Simulation summary

crystal, space group, functional, remark, elastic constant C11 [GPa], elastic constant C12 [GPa], elastic constant C44 [GPa]
InPt2Mg, Fm-3m, SevenNet-0 (machine-learned potential), doubtful: the cell is unstable against strain in DFT, 124.4, 138.1, 31.31